Computed values

(001)-oriented ferroelectric KNbO3 film (P4mm) sandwiched between short-circuited TiN(001) electrodes, 17 cation planes thick, ending in NbO2, rock-salt TiN strained to fit the film, abrupt single-domain model
functional: PBEsol with a finer k-mesh on r²SCAN+rVV10 geometries
remark: the same calculation in r2SCAN+rVV10 missed its lab check; the electrode is strained by up to 6.0%; sensitive to the k-mesh; carriers spilled into the film in r2SCAN+rVV10, so barriers and fields reflect a pinned band edge, not the interface; includes any change in the interface's bonding
change in the electron barrier on polarization switching (pointing away from the electrode minus toward it): 0.07 eV

formation of CH4 and Si(OH)2(CH3)2 from Si(OH)(CH3)3 and H2O in aqueous solution, undissociated molecules at 1 mol/L in pure water, no explicit solvent
functional: DLPNO-CCSD(T)/CBS//B3LYP-D4 plus ωB97M-V/SMD solvation
remark: checked against only a few measurements
Gibbs energy of reaction at 25 °C: -105.1 kJ/mol

gaseous AsH2(OMe), name: methoxyarsine
functional: ωB97X-D3(BJ)
Hirshfeld charge on the As atom: 0.23 e
Hirshfeld charge on each lone H on the central As: -0.03 e
Hirshfeld charge on the methoxo ligand: -0.17 e

amorphous multicomponent oxide with In, Ga and Zn cations in a mole ratio of 1:3:6, O atom (bonded to 1 Ga and 3 Zn at 1.95 to 2.09 Å), defect-free, quenched sample 4
functional: DFT (r2SCAN)
remark: such values missed their lab check; a learned potential made the glass
quadrupole coupling C_Q of ¹⁷O: 4.59 MHz
field-gradient asymmetry η: 0.21

otherwise hydrogen-covered silicon (110) surface, reaction SiH2CH3* → SiH* + CH4(g) (elimination from an adsorbed fragment; the group's CH3 leaves with one of its own H atoms) at two bonded surface atoms (Ge-SiH2CH3 and Ge-H), 1.25 nm² cell
functional: transition-state theory on ωB97M-V//r²SCAN+rVV10
remark: not checked against measurements
log10 of the rate constant of crossing the barrier in s⁻¹ (from the start of the path, 400 °C): -8.3
log10 of the rate constant of crossing the barrier in s⁻¹ (from the start of the path, 600 °C): -3.2
log10 of the rate constant of crossing the barrier in s⁻¹ (from the start of the path, 800 °C): -0.1
log10 of the rate constant of crossing the barrier in s⁻¹ (from the start of the path, 1000 °C): 2.1

amorphous InGaZnO4, O atom (bonded to 1 Ga and 2 Zn at 1.81 to 1.97 Å), defect-free, quenched sample 8
functional: LAK on r²SCAN geometries
remark: such values missed their lab check; a learned potential made the glass
quadrupole coupling C_Q of ¹⁷O: 5.88 MHz

loss of one H atom from adsorbed CHCHCHCO to the Ru(0001) surface, leaving CCHCHCO* and H*
functional: r²SCAN+rVV10//rev-vdW-DF2
remark: the same calculation in rev-vdW-DF2 missed its lab check
activation barrier from the adsorbed reactant: 0.26 eV

hydrogen-terminated Ge(001)-2×1 surface, in-plane strain +1.5% (positive = tensile), reaction H* + H* → H2(g) (recombinative desorption) with one atom from each of two neighbouring top atoms that aren't dimerised (GeH-H and GeH-H), 2.64 nm² cell
functional: HSE06-D3(BJ)//r²SCAN+rVV10 with a ωB97M-V cluster correction
remark: not checked against measurements
reaction energy (to the separated products): 0.08 eV
reaction energy (to the adsorbed products, before desorption): 0.06 eV
desorption energy of the gaseous product: 0.02 eV